Computed values

Cu(acac)2 adsorbed on Al/Cu-terminated θ-CuAl2(101), acac: acetylacetonate | detailed balance with unit sticking on r2SCAN+rVV10//rev-vdW-DF2 (remark: the same calculation in rev-vdW-DF2 missed its lab check on binding energies; some starts fell apart, so it may be short-lived) | log10(kd/s⁻¹) for desorption at 200 °C -29.8 | log10(kd/s⁻¹) for desorption at 300 °C -21.4 | log10(kd/s⁻¹) for desorption at 400 °C -15.4